Simulation summary

| crystal | space group | theory | remark | formation energy per atom [eV per atom] |
|---|---|---|---|---|
| AlBNSb | P3m1, #156 | DFT-r2SCAN | doubtful: it includes the strain energy of another functional's geometry | 0.11 |
| Ni₃AlAg₂Cu₉ | Cm, #8 | DFT-HSE06 | doubtful: it includes the strain energy of another functional's geometry | 0.04 |
| SnH₃Cl | Cmc2₁, #36 | r2SCAN+D3(BJ) | - | -0.17 |
| Hg2Be2S3Te | P4mm | DFT-HSE06 | doubtful: it includes the strain energy of another functional's geometry | -0.19 |
| In3GaSb4Se4Te8 | Pm | PET-OMAD-S+D3(BJ) (machine-learned potential) | - | -0.22 |
| HfNbIr6 | Fm-3m | SevenNet-0 (machine-learned potential) | - | -0.70 |
| Pb₂CdZnO₂S₂ | P3m1, #156 | rVV10 | - | -1.01 |
| CsTlRuF₆ | F4̄3m, #216 | DFT-PBEsol | - | -2.06 |